First-principles data

r²SCAN+rVV10 gives Mn single atom + V_Se(top) in free-standing 1T-PtSe$_{2}$ monolayer (adsorbed state for incidence from below) a net atomic charge of Mn from Bader analysis of 1.10 e, a Hirshfeld magnetic moment of Mn of 4.25 μB, a M$_{tot}$ of 5 μB, a shortest Mn-Se distance of 2.38 Å and a shortest Mn-Pt distance of 2.53 Å.
HISS gives a Mo vacancy near the interface of h-BN on monolayer MoS2 (3.1 Å into the monolayer MoS2 from interface 2, at a site bonded to 6 S, Fermi level at the VBM of monolayer MoS2, against bcc Mo) (remark: one site in one model; not converged with the cell's size; a broken-symmetry spin state; a hybrid's energy for a metal is a doubtful reference; not checked against measurements) an E$_{f}$ (q = +2) of 8.18 eV and an E$_{f}$ (q = 0) of 7.83 eV.
PBE0-D3(BJ)//ωB97X-D3(BJ) gives the gas-phase dissociation InCl(NMe2) → InCl + NMe2 (remark: not checked against measurements) a BDE(0 K) of 0.53 eV.
scalar-relativistic r²SCAN predicts that an isolated pair of neutral Li atoms (lowest electronic state found) has a highest occupied orbital eigenvalue ε$_{H}$ at 0.05 Å of -6.80 eV, a highest occupied orbital eigenvalue ε$_{H}$ at 0.07 Å of -6.91 eV, a highest occupied orbital eigenvalue ε$_{H}$ at 0.1 Å of -7.03 eV, a highest occupied orbital eigenvalue ε$_{H}$ at 0.125 Å of -7.46 eV, a highest occupied orbital eigenvalue ε$_{H}$ at 0.15 Å of -8.56 eV and a highest occupied orbital eigenvalue ε$_{H}$ at 0.2 Å of -7.87 eV.
ωB97M-V without VV10//ωB97X-D3(BJ) gives gaseous SnCl2(CO) (name: carbonyldichlorotin) (remark: not checked against measurements) a mean static electronic polarizability ⟨α⟩ of 12.5 Å3.
r²SCAN+rVV10 predicts that the etch reaction 1/2 In2O3(s) + 3 HCl(g) + NH3(g) → InCl3(NH3)(g) + 1.5 H2O(g) of bulk crystalline In$_{2}$O$_{3}$ (space group Ia-3) (remark: the last uptake includes an O atom's return to its site) has an overall reaction energy per removed atom of -1.42 eV.
LAK on r²SCAN geometries gives a Ga atom (bonded to 4 O at 1.81 to 1.88 Å) in amorphous In-Ga-Zn oxide (In:Ga:Zn = 2:1:1) (defect-free, quenched sample 6) (remark: such values missed their lab check; a learned potential made the glass) a gallium-71 quadrupolar coupling C_Q of 11.7 MHz.
CCSD(T)//ωB97X-D3(BJ) gives gaseous PO(OMe) (name: methoxooxophosphorus) (remark: not checked against measurements) a vertical ionisation energy (VIE) of 10.89 eV, an AIE of 10.51 eV, an EA_ad of 0.22 eV and an anion VDE of 0.65 eV.
HSE06 on r²SCAN geometries predicts that an O atom (bonded to 2 Ga and 1 Zn; to 2 Ga and 2 Zn without the defect; 3.86 Å from the defect) at an O vacancy holding one H (charge +1; as H on metal; the missing O was bonded to 1 In and 2 Zn; nearest metals Zn at 1.8 Å, In at 2.0 Å, Zn at 3.0 Å, Zn at 3.1 Å and Ga at 3.1 Å) in amorphous In-Ga-Zn-O (In:Ga:Zn = 1:1:4) (remark: such values missed their lab check; a learned potential made the glass) has a ¹⁷O QCC (C_Q) of 5.70 MHz.
vdW-DF2 predicts that CO on θ-TaN(0001) capped by one full layer of NH standing in for the next N layer (intact molecule, surface coverage 1.12 nm^-2) (remark: an idealized termination; a bond of the surface opens) has a shortest bond length between an C atom of the adsorbate and an N atom of the surface of 1.22 Å.
rev-vdW-DF2//r²SCAN+rVV10 gives the etch step (*Si)3Si(NH2) + H2O(g) → (*Si)2Si(NH2)(OH) + *SiH (H2O breaking the Si-Si back bond) on (111) surface of silicon with every outermost atom terminated by a single hydrogen atom (A$_{cell}$ = 1.15 nm²) (remark: r2SCAN+rVV10 missed its lab check on barriers) an E(TS) − E(adsorbed reactants) of 1.90 eV, a ΔE‡ measured from the separated reactants of 1.62 eV and a reverse barrier of 1.57 eV.
DFT (PBEsol) predicts that calcium-doped HfO$_{2}$, antipolar orthorhombic phase (Pbca), 3.12% of cation sites doped, 1.56% of oxygen sites vacant as compensation (polar-phase (111) in-plane lattice, ε$_{∥}$ = -2%, this phase in its lowest-energy epitaxial orientation, single quasirandom Hf$_{31}$CaO$_{63}$ supercell) (remark: not checked against measurements) has a calculated VBM–CBM gap (counting any defect levels) of 3.88 eV.